Calculated properties

Calculations on La on Zr's site next to N on O's site in HfZrO4 in Pc (polar orthorhombic phase, Hf and Zr in alternate (001) planes, charge +2, on the O site with 2 Hf at 2.04 to 2.13 Å and 1 Zr at 2.17 Å, atom: N with 2 O at 1.47 to 1.48 Å, 2 Hf at 2.12 to 2.28 Å and 1 La at 3.20 Å, part of the defect) with PBEsol ΔSCF on r2SCAN geometries (remark: such values missed their lab check) yield a N 1s core-level binding energy shift relative to substitutional N on the O site in charge state -1 of 5.95 eV.

With PBEsol ΔSCF on r2SCAN geometries, we obtain for the (Zr(Al)–H(i)) defect complex in wurtzite aluminum nitride (charge 0, atom: N with 3 Al at 1.86 to 1.91 Å and 1 Zr at 2.05 Å, 2.1 Å from the defect) (remark: such values missed their lab check) a N 1s binding energy shift with respect to the pristine bulk of -0.22 eV.